When magnesium chloride (MgCl₂) (space group P4₂/mnm, #136) is calculated with PBEsol+D3(BJ)-ATM (remark: without LO-TO splitting), the top zone-centre optical mode is 322 cm⁻¹.